DFT results

At the r²SCAN on r²SCAN+rVV10 geometries level, an unsupported 5-cation-layer (010) slab cleaved from ferroelectric o-ZrO<sub>2</sub> (Pca21) (polar axis c, bare) (remark: not checked against measurements; it may have no barrier to the lower form; only metastable) shows a magnitude of the vacuum-level step across the film of 0.13 eV.

At the r²SCAN+rVV10//rev-vdW-DF2 level, Rh(hfac)(CO)<sub>2</sub>/Rh(100) (hfac: hexafluoroacetylacetonate) (remark: the same calculation in rev-vdW-DF2 missed its lab check on binding energies) shows a free energy of adsorption with harmonic vibrational contributions at 200 °C and 10 Pa of -3.72 eV, a free energy of adsorption with harmonic vibrational contributions at 300 °C and 10 Pa of -3.40 eV and a free energy of adsorption with harmonic vibrational contributions at 400 °C and 10 Pa of -3.08 eV.

According to DFT (LDA), ZnBr<sub>2</sub> (CdI<sub>2</sub> type) on SnSe<sub>2</sub> as a parallel bilayer in the eclipsed AbC AbC stacking (sites lettered from the bottom, anions in capitals, strained to a common lattice) (remark: not checked against measurements) has a computed bandgap energy of 0.65 eV.

At the rev-vdW-DF2 level, an ordered monolayer of the thiol C11H24OS (R-SH → RS* + ½ H2, R = 11-hydroxyundecyl) on unmodified gold (111) (3.92 molecules per nm², 2 per cell) (remark: this kind of calculation missed its lab check; without the metal adatoms that real thiolates bind; without the herringbone reconstruction) shows a z<sub>max</sub>(molecules) − z<sub>max</sub>(uncoated surface), excluding H atoms of 12.4 Å.

According to DFT (r2SCAN), Sr on Y's site in YAG (Y3Al5O12) [Ia-3d] has a distance between Sr and its nearest neighbor O in the 0 charge state of 2.39 Å and a displacement of Sr from the lattice site in charge state 0 of 0.03 Å.

At the ωB97M-V//r²SCAN+rVV10 level, the etch step (*N)2SiF2 + HCl(g) → (*N)SiClF2 + *NH (HCl breaking the Si-N back bond; once the site has reacted with 1 HF; the site also has a dative bond to *NH2) on β-Si<sub>3</sub>N<sub>4</sub>(0001) with 6.0 × 10^14 cm⁻² NH<sub>2</sub> and 6.0 × 10^14 cm⁻² NH (1.50 nm² cell) (remark: not checked against measurements) shows a product energy with respect to the separated reactants of 0.16 eV.

At the PBE0-D3(BJ)/SMD//B3LYP-D4 level, water-induced Si–O bond rupture facilitated by aqueous H<sub>3</sub>PO<sub>4</sub> in the organosilicate low-k model compound Si(CH<sub>3</sub>)<sub>3</sub>-OH (3 further explicit waters, etchant at 1 mol/L, associative path) (remark: this method missed its lab check; in ωB97M-V/SMD it lies below a neighboring minimum, so is no barrier from that side) shows a ΔG(separated reactants → TS2) for Si–O bond cleavage with transfer of hydrogen at 25 °C of 78.2 kJ/mol.

At the r²SCAN-D4/SMD//B3LYP-D4 level, the wet-etch step in which aqueous HF<sub>2</sub>⁻ breaks the Ga-N bond of the GaN cluster model GaF<sub>2</sub>(H<sub>2</sub>O)-NHGa(OH)<sub>2</sub>(H<sub>2</sub>O) (3 further explicit waters, etchant at 1 mol/L, a path on which the metal first binds the new group) (remark: this method missed its lab check; includes the metal's uptake of water; the metal may hold too few waters; forms with a further bridge, which can be much lower, were left out) shows a complexation free energy at 25 °C (reactant complex minus separated reactants) of -22.7 kJ/mol, a free energy of the Ga–F bond-forming transition state TS1 relative to the isolated reactants at 25 °C of 1.3 kJ/mol, a ΔG of the first intermediate (bond unbroken, new non-aqua ligand on the metal) vs. separated reactants at 25 °C of -36.3 kJ/mol, a Gibbs free energy change ΔG on going from the separated reactants to the second TS (Ga–F bond formation) at 25 °C of -9.0 kJ/mol, a ΔG(IM2) relative to isolated reactants (bond unbroken, new metal-bound group other than H₂O, T = 25 °C) of -51.0 kJ/mol and a Gibbs free energy of the product complex relative to the separated reactants at 25 °C of -56.7 kJ/mol.

At the DFT (r2SCAN) level, Ti on Hf's site next to interstitial N in monoclinic HfO2 [P21/c] (charge +1, atom: N with 2 O at 1.44 to 1.48 Å, 1 Ti at 2.01 Å and 2 Hf at 2.64 to 2.94 Å, part of the defect) shows a N Bader charge q (ground state) of -0.07 e.

According to LAK with a full core hole on r²SCAN geometries, an O atom (neighbours In at 2.09 Å (which has 5 O), In at 2.15 Å (5 O), In at 2.18 Å (6 O)) in amorphous In-Ga-Zn oxide (In:Ga:Zn = 10:1:1) (defect-free, quenched sample 1, 1 eV broadening, energy scale calibrated to ZnO's measured peak) (remark: such values missed their lab check; a learned potential made the glass) has an O K-edge XANES onset energy at σ = 0.25 Mb of 531.20 eV, a centre of gravity of the oxygen K-edge X-ray absorption spectrum over 528–548 eV of 538.30 eV, an energy position of peak 1 of 2 in the O K-edge X-ray absorption near-edge structure of 532.9 eV and an absorption peak position E<sub>peak</sub> at the O K edge (peak 2 of 2) of 540.1 eV.

According to PBEsol ΔSCF on r²SCAN+rVV10 geometries, a surface Ta atom (bonded to 2 H and 10 Ta, and to Si of the adsorbate; 0.2 Å above the adsorbate-free surface's top heavy atom) beside the adsorbed product of the step SiH4 → SiH3* + H* on bare Ta(110) (coverage 0.81 per nm²) (remark: its lab check passed, but had no case like this; the product may have lower forms) has a Ta 4f7/2 core-level binding energy (CLBE, Fermi-level reference, aligned to one measured peak) of 22.10 eV and a Ta 4f7/2 BE shift from the substrate signal of 0.54 eV.

According to ωB97M-V/SMD//B3LYP-D4 with no outer waters, aqueous [Ce(C6H4NO2)(H2O)7]²⁺ (capped square antiprismatic, doublet, ligand bound by 1 carboxyl O and 1 ring N; ligand, in any protonation state: picolinate) has a highest occupied molecular orbital (HOMO) energy of -8.981 eV, a LUMO eigenvalue (state may have diffuse character) of 0.253 eV, a continuum solvation energy of -965.6 kJ/mol and a μ (center-of-mass origin) of 24.23 D.

According to RPBE//rev-vdW-DF2, the splitting of surface-bound H<sub>2</sub>O into surface-bound OH and H on the iridium (111) surface already carrying 1.9 cyclopentadienyl ligands per square nanometer (1.61 nm² cell) (remark: the layer rearranges into a lower form than its reference; the layer has a lower arrangement that the search missed; counts from the reactant's rearranged layer; the top may be too high, as its layer is in a higher form than the reactant's) has an activation energy from the adsorbed reactant of 0.73 eV.

According to RPBE, Y at the coincidence interface of Cu(111) with Ru(0001) (one solute atom per 0.72 nm², matched at 13:12 surface cells, rotated by 16.1°, Ru strained by -2.7% and -2.7%) (remark: not checked against measurements; an idealized interface, with no sites tried inside the Ru) has a segregation energy at the preferred site with respect to the substitutional position in bulk Cu (negative = exothermic) of -0.81 eV.

According to DFT (r2SCAN), Sb<sub>Si</sub> in zircon-type ZrSiO<sub>4</sub> (remark: this charge state isn't settled) has a distance between Sb and its nearest neighbor O in the -3 charge state of 2.00 Å and a displacement of Sb from the lattice site in charge state -3 of 0.68 Å.

According to hybrid DFT (HSE06), K<sub>Y</sub> in rhombohedral YOF (remark: a charge may not be stable) has an emission FWHM at 300 K for electron capture in charge state -1 of 0.71 eV.